DFT results

Formula & Space group & Case & Method & Remark & E_f [eV] \\
\hline
NaCdSb & P4/nmm & neutral Cd-on-Sb antisite, 24-atom cell, from the pure elements & AM05 & doubtful & 1.2 \\
zirconium titanium tin sulfide (ZrTiSnS6) & P3m1 & neutral point defect Vac_Ti, 36-atom supercell, elemental reference states & r²SCAN+rVV10 & doubtful: it includes the strain energy of another functional's geometry & 8.2 \\
Au-Ag compound Au3Ag2 & P4/m & neutral point defect Vac_Au (next to 4 Ag and 8 Au), Au-rich case, periodic cell with 30 atoms & OFR2 & doubtful: it includes the strain energy of another functional's geometry & 0.8 \\
Mg-Sn compound MgSn2 & R32 & neutral point defect Vac_Sn (next to 6 Mg and 6 Sn), Sn-rich case, periodic cell with 24 atoms & PBEsol & - & 0.6 \\
Pd-Ag-Sn compound PdAg5Sn2 & P3m1 & neutral point defect Sn_i, 32-atom supercell, elemental reference states & r²SCAN-L & doubtful: it includes the strain energy of another functional's geometry & 3.4 \\
ScNiF5 & C2/c & neutral F interstitial, 28-atom cell, from the pure elements & r²SCAN+rVV10 & not the ground state; doubtful: it includes the strain energy of another functional's geometry & -0.8 \\
Co-Ni compound Co3Ni5 & Pmm2 & neutral point defect Vac_Ni (site 3 of 5), Co-rich case, periodic cell with 32 atoms & MACE-MPA-0 (machine-learned potential) & - & 1.5 \\
Ca-Ni-Cu-Ga compound Ca2Ni3CuGa4 & P-4m2 & neutral point defect Vac_Ni (4-fold site), 30-atom supercell, elemental reference states & LDA & doubtful: it includes the strain energy of another functional's geometry & 0.8 \\
Nb-Pt-Ni compound Nb2PtNi & P4/mmm & neutral point defect Vac_Pt, 32-atom supercell, elemental reference states & r²SCAN+rVV10 & - & 3.9 \\
potassium gold antimonide (K2AuSb) & Cmcm & neutral point defect K_i, 32-atom supercell, elemental reference states & PBEsol & doubtful & 1.2 \\
Ti8CN4 & R-3m & neutral point defect Vac_N (site 2 of 2), 26-atom supercell, elemental reference states & PET-OMat-S (machine-learned potential) & - & 4.3 \\
Hf-Ir-Ga compound Hf5IrGa2 & Fmmm & neutral point defect Vac_Hf (6-fold site), 32-atom supercell, elemental reference states & PET-OMat-S (machine-learned potential) & - & 2.4 \\